Computed values

Within DFT (PBEsol), NbV3O (P4/mmm, No. 123) is found to have a modulus of rigidity (G) of 98 GPa and an elastic modulus of 257 GPa. CaPt2AuB (P4mm) was studied in r2SCAN meta-GGA, where its modulus of rigidity (G) equals 54 GPa and its elastic modulus equals 146 GPa. Within r2SCAN meta-GGA, TiCu3Si2 (P4/nmm, No. 129) is found to have a modulus of rigidity (G) of 81 GPa and an elastic modulus of 204 GPa. Within r2SCAN+U, Ti3V2O9 (C2/c, No. 15) is found to have a modulus of rigidity (G) of 100 GPa and an elastic modulus of 260 GPa. Within r2SCAN meta-GGA, SrCaZr2O6 (Pmc21) is found to have a modulus of rigidity (G) of 91 GPa and an elastic modulus of 229 GPa. Li2TiO2 (P6_3/mmc, No. 194) was studied in r2SCAN meta-GGA, where its modulus of rigidity (G) equals 111 GPa and its elastic modulus equals 263 GPa. Within r2SCAN meta-GGA, SrTiN2 (P4/nmm, No. 129) is found to have a modulus of rigidity (G) of 56.6 GPa and an elastic modulus of 149 GPa. Within r2SCAN+rVV10, NaSbSe2 (C2/c, No. 15) is found to have a modulus of rigidity (G) of 16 GPa and an elastic modulus of 40 GPa. Within r2SCAN meta-GGA, SmAcBe2O5 (P2_1/c, No. 14) is found to have a modulus of rigidity (G) of 77 GPa and an elastic modulus of 196 GPa. Within r2SCAN meta-GGA, MgRhIrS4 (Imma, No. 74) is found to have a modulus of rigidity (G) of 42 GPa and an elastic modulus of 111 GPa. CdV2O6 (cadmium metavanadate) (Cmce, No. 64) was studied in r2SCAN+D4, where its modulus of rigidity (G) equals 30.1 GPa and its elastic modulus equals 72.1 GPa. Cs2NaGaOS2 (P2_1/c, No. 14) was studied in r2SCAN meta-GGA, where its modulus of rigidity (G) equals 10 GPa and its elastic modulus equals 25 GPa. Within r2SCAN+U, Ti2V3O10 (Pmn2_1, No. 31) is found to have a modulus of rigidity (G) of 102 GPa and an elastic modulus of 265 GPa. Within r2SCAN meta-GGA, BaSbO3 (Fm-3m, No. 225) is found to have a modulus of rigidity (G) of 68 GPa and an elastic modulus of 175 GPa. TiAlGe (Cmcm, No. 63) was studied in r2SCAN meta-GGA, where its modulus of rigidity (G) equals 84 GPa and its elastic modulus equals 203 GPa. ScMo(BO3)2 (R-3, No. 148) was studied in r2SCAN+U, where its modulus of rigidity (G) equals 84 GPa and its elastic modulus equals 218 GPa.